With optB88-vdW//rev-vdW-DF2, we obtain for adsorbed (CH₃)₃CNH₂ on Ru(0001) bearing 1.3 preadsorbed 1,5-cyclooctadiene (cod) molecules per nm² (1.59 nm² cell, cod: 1,5-cyclooctadiene) (remark: the same calculation in rev-vdW-DF2 missed its lab check on clean surfaces) an adsorption energy (negative if bound) of -1.35 eV.